Calculated properties

We ran PBEsol on r²SCAN geometries on an O vacancy (2.0 Å into the amorphous HfO2 from the electrode's outer plane; nearest its centre are N at 0.1 Å, Ta at 1.9 Å and Hf at 2.1 Å) in a stack of TaN(001)/amorphous HfO₂/TaN(001) with an excess of 4.8 O atoms nm⁻² (remark: atoms' shifts narrowly missed their lab check; one small model of the interface; the stack has a lower, rebuilt form; includes a wider rearrangement of the stack; atoms move off their sites) and found that its initial-state N 1s binding-energy shift caused by the defect (one atom 0.1 Å from the defect's centre) is -1.45 eV, its initial-state Ta 4f binding-energy shift caused by the defect (one atom 1.9 Å from the defect's centre) is -0.07 eV, its initial-state Hf 4f binding-energy shift caused by the defect (one atom 2.1 Å from the defect's centre) is -0.05 eV, its initial-state Hf 4f binding-energy shift caused by the defect (one atom 2.2 Å from the defect's centre) is -0.29 eV, its initial-state O 1s binding-energy shift caused by the defect (one atom 2.6 Å from the defect's centre) is 0.08 eV and its initial-state N 1s binding-energy shift caused by the defect (one atom 2.7 Å from the defect's centre) is 0.01 eV.

When an N vacancy (charge -1; 5.3 Å into the amorphous Si3N4 from the interface at the N face (000-1) of Al0.25Ga0.75N; nearest its centre are Si at 1.3 Å, Si at 1.8 Å and Si at 1.9 Å) in a stack of Al₀.₂₅Ga₀.₇₅N/Si₃N₄ heterostructure formed on the polar surfaces of Al₀.₂₅Ga₀.₇₅N is calculated with PBEsol on HSE06 geometries (remark: atoms' shifts narrowly missed their lab check; one small model of the interface), the initial-state N 1s binding-energy shift caused by the defect (one atom 2.7 Å from the defect's centre, the higher in value of 2 sorts there) is -0.21 eV, the initial-state N 1s binding-energy shift caused by the defect (one atom 2.8 Å from the defect's centre, the lower in value of 2 sorts there) is -0.63 eV, the initial-state N 1s binding-energy shift caused by the defect (one atom 2.8 Å from the defect's centre, the higher in value of 2 sorts there) is -0.19 eV, the initial-state Si 2p binding-energy shift caused by the defect (one atom 2.9 Å from the defect's centre, the lower in value of 2 sorts there) is -0.70 eV, the initial-state Si 2p binding-energy shift caused by the defect (one atom 2.9 Å from the defect's centre, the higher in value of 2 sorts there) is -0.51 eV and the initial-state N 1s binding-energy shift caused by the defect (one atom 2.9 Å from the defect's centre) is -0.94 eV.

We ran PBEsol on HSE06 geometries on an O vacancy with added H (charge +1; 0.9 Å into the amorphous SiO2 from the interface at the Ga face (0001) of GaN; nearest its centre are H at 0.0 Å, Si at 1.6 Å and Ga at 1.9 Å) in a stack of GaN/SiO₂ heterostructure formed on the polar surfaces of GaN (remark: atoms' shifts narrowly missed their lab check; one small model of the interface) and found that its initial-state N 1s binding-energy shift caused by the defect (one atom 2.9 Å from the defect's centre) is 0.53 eV, its initial-state Ga 2p binding-energy shift caused by the defect (one atom 3.2 Å from the defect's centre) is 0.85 eV, its initial-state O 1s binding-energy shift caused by the defect (one atom 3.3 Å from the defect's centre) is 0.47 eV, its initial-state Ga 2p binding-energy shift caused by the defect (one atom 3.3 Å from the defect's centre) is 0.46 eV, its initial-state N 1s binding-energy shift caused by the defect (one atom 3.3 Å from the defect's centre) is 0.46 eV and its initial-state Ga 2p binding-energy shift caused by the defect (one atom 3.4 Å from the defect's centre) is 0.69 eV.

We ran PBEsol on HSE06 geometries on a Ga vacancy (charge +2; spin moment 1 μB; 3.4 Å into the GaN from the interface at the Ga face (0001) of GaN; nearest its centre are N at 0.7 Å, N at 1.7 Å and N at 1.8 Å) in a stack of Al₂O₃ on (0001) GaN (remark: atoms' shifts narrowly missed their lab check; one small model of the interface; the glass has partly ordered; includes a wider rearrangement of the stack; atoms move off their sites) and found that its initial-state N 1s binding-energy shift caused by the defect (one atom 0.7 Å from the defect's centre) is 2.18 eV, its initial-state N 1s binding-energy shift caused by the defect (one atom 1.7 Å from the defect's centre) is 1.59 eV, its initial-state N 1s binding-energy shift caused by the defect (one atom 1.8 Å from the defect's centre) is 1.59 eV, its initial-state N 1s binding-energy shift caused by the defect (one atom 2.0 Å from the defect's centre) is -1.02 eV, its initial-state O 1s binding-energy shift caused by the defect (one atom 2.9 Å from the defect's centre) is 1.79 eV and its initial-state Ga 2p binding-energy shift caused by the defect (one atom 3.0 Å from the defect's centre, the lower in value of 2 sorts there) is -0.19 eV.